We ran r2SCAN meta-GGA on K2SmYO4 (P2/m, #10) and found that its electron m* at 14° relative to [10−1] is 0.64 m₀, its electron m* at 18° relative to [101] is 0.77 m₀ and its electron m* (∥ b) is 0.78 m₀.

When CsCmSe2 (R-3m, #166) is calculated with r2SCAN+rVV10, the electron mass m* in the basal (ab) plane is 0.49 m₀ and the effective mass of electrons along the crystallographic c axis is 0.64 m₀.

We ran r2SCAN meta-GGA on YPuS3 (Pnma, #62) and found that its effective mass of electrons along the crystallographic c axis is 0.67 m₀, its electron m* (∥ b) is 0.74 m₀ and its electron effective mass along a is 1.6 m₀.

We ran r2SCAN+rVV10 on Sn2(OH)2Cl6·5H2O (C2/c, #15) and found that its electron m* at 7° relative to the a axis is 0.67 m₀, its electron m* (∥ b) is 0.82 m₀ and its conduction-band effective mass at 7° from the normal to the (001) plane is 0.98 m₀.

When SmUO4 (R-3m, #166) is calculated with r2SCAN+U, the electron mass m* in the basal (ab) plane is 10 m₀.

When K2VF6 (C2/m) is calculated with r2SCAN+U, the electron m* (∥ b) is 9.3 m₀.

When Mg5ZnN4 (Pmmn, #59) is calculated with r2SCAN meta-GGA, the electron m* (∥ b) is 0.17 m₀, the effective mass of electrons along the crystallographic c axis is 0.20 m₀ and the electron effective mass along a is 0.21 m₀.

When TlCa2AcTe4 (P2/m, #10) is calculated with r2SCAN+rVV10, the [101]-direction electron mass is 0.30 m₀, the electron m* (∥ b) is 0.31 m₀ and the [10−1]-direction electron mass is 6.1 m₀.

When LaCrSbO6 (Cc) is calculated with r2SCAN+U, the me* at 31° from the (100) plane normal is 6.8 m₀ and the electron m* at 5° relative to [10−1] is 40 m₀.

We ran r2SCAN meta-GGA on K2Tl2MnO6 (C2/m, #12) and found that its electron effective mass along a is 0.35 m₀, its electron m* (∥ b) is 0.44 m₀ and its conduction-band effective mass normal to the (001) plane is 1.4 m₀.

When SrCdAsH (P63mc, #186) is calculated with r2SCAN meta-GGA, the electron mass m* in the basal (ab) plane is 0.14 m₀ and the effective mass of electrons along the crystallographic c axis is 0.49 m₀.

When PdTeO4 (C2/c) is calculated with r2SCAN meta-GGA, the me* (19° from [001]) is 0.82 m₀, the me* at 19° from the (100) plane normal is 2.2 m₀ and the electron m* (∥ b) is 3.9 m₀.

When Rb4HgAs2 (R-3m, #166) is calculated with r2SCAN+rVV10, the electron mass m* in the basal (ab) plane is 0.31 m₀ and the effective mass of electrons along the crystallographic c axis is 0.25 m₀.

We ran r2SCAN+rVV10 on NaPb2InCl8 (P2/m, #10) and found that its electron m* at 7° relative to [10−1] is 1.1 m₀, its electron m* at 4° relative to [101] is 1.2 m₀ and its electron m* (∥ b) is 6.0 m₀.

When Na2CaPbCl6 (R3, #146) is calculated with r2SCAN+rVV10, the electron mass m* in the basal (ab) plane is 1.4 m₀ and the effective mass of electrons along the crystallographic c axis is 2.1 m₀.

We ran r2SCAN+U+rVV10 on TlNiSbCl6 (P312) and found that its electron mass m* in the basal (ab) plane is 13 m₀.